{"compound": "NiAuSn3(001) surface", "space_group": "P21/c, #14", "system": "8.4 Å film", "method": "HISS", "work function [eV]": 4.41}
{"compound": "Ti4GaC2S(11-20) surface", "space_group": "P-6m2, #187", "system": "6.2 Å film", "method": "r²SCAN+D3(BJ)-ATM", "work function [eV]": 3.45}
{"compound": "CaNbRh2", "system": "film, in (110) orientation,, about 9 Å thick (on the ordered crystal's own axes), with Sr for the outermost Ca", "method": "GGA-PBEsol", "work function [eV]": 3.18}
{"compound": "Ta3As(110) surface", "space_group": "I-4, #82", "system": "14.5 Å film", "method": "GGA-PBEsol", "work function [eV]": 3.82}
{"compound": "FePt3Ga", "space_group": "C2/c", "system": "(010) surface, 14.5 Å film", "method": "GGA-PBEsol", "work function [eV]": 5.34}
{"compound": "W3Al8", "system": "film, in (100) orientation,, about 13 Å thick ({320} on the underlying tetragonal axes), with Cu for the outermost Al", "method": "GGA-PBEsol", "work function [eV]": 4.39}
{"compound": "TiMnAl2(110) surface", "space_group": "P4/mmm, #123", "system": "3.9 Å film", "method": "GGA-PBEsol", "work function [eV]": 4.29}
{"compound": "NbRh2Al(110) surface", "space_group": "P4/mmm, #123", "system": "8.1 Å film", "method": "r²SCAN+rVV10", "work function [eV]": 4.66}
{"compound": "LaIrAl", "system": "film, in (010) orientation,, about 8 Å thick (on the ordered crystal's own axes)", "method": "vdW-DF-cx", "work function [eV]": 2.74}
{"compound": "TaMo10(110) surface", "space_group": "C2/m, #12", "system": "4.1 Å film", "method": "GGA-PBEsol", "work function [eV]": 4.17}
{"compound": "TiSiNbGe3(100) surface", "space_group": "C2, #5", "system": "6.4 Å film", "method": "GGA-PBEsol", "work function [eV]": 4.34}
{"compound": "TiNbCAs(11-20) surface", "space_group": "P-6m2, #187", "system": "4.9 Å film", "method": "GGA-PBEsol", "work function [eV]": 4.18}
{"compound": "TaCo2Ni(0001) surface", "space_group": "R-3m, #166", "system": "6.2 Å film", "method": "HSE", "remark": "doubtful", "work function [eV]": 4.73}
{"compound": "Fe3CoNi6(010) surface", "space_group": "P21/m, #11", "system": "6.0 Å film", "method": "r²SCAN", "work function [eV]": 4.93}
{"compound": "V3WCr(001) surface", "space_group": "C2/m, #12", "system": "5.8 Å film", "method": "GGA-PBEsol", "work function [eV]": 3.91}
{"compound": "YZrGe", "space_group": "P4/nmm", "system": "(100) surface, 16.5 Å film", "method": "r²SCAN", "work function [eV]": 3.55}